{"compound": "Au7In2Ga2", "space_group": "C2/m", "method": "HSE06", "volume [Å³ per atom]": 20.0}
{"compound": "BeZnSe₂", "space_group": "No. 9", "method": "MACE-MPA-0 (machine-learned potential)", "volume [Å³ per atom]": 20.5}